Simulation summary

Sn3Ge5SeTe7 (P1), Sb substituting for Te (site 2 of 7), 1 in 14; PET-OMAD-S (machine-learned potential); substitutional energy 0.5 eV